| formula | space group | functional | remark | magnetic moment [μ_B/atom] |
|---|---|---|---|---|
| Ruddlesden–Popper Cs3Pb2Br7 | - | r²SCAN+rVV10 | - | 0.00 |
| CaEu4Br4F6 | P-3m1 | r²SCAN | the magnetic order is undecided | 1.87 |